{"compound": "gaseous MgH(OH)⁻", "system": "doublet, anion of: hydrido(hydroxo)magnesium", "method": "ωB97X-D3(BJ)", "central atom–ligand distance d(Mg–H) [Å]": 1.777, "R_Mg–O [Å]": 1.877, "H-Mg-O bond angle [°]": 125}